formula, system, method, remark, "E_slab+ads − E_slab − E_ads,free [eV]"
"(1,3-cyclohexadiene)(methylcyclopentadienyl)iridium adsorbed on α-cristobalite SiO2(101) with 4.9 single silanols per nm²", molecularly adsorbed at 0.61 per nm², RPBE-D3//r2SCAN+rVV10, the same calculation in r2SCAN+rVV10 missed its lab check, -0.87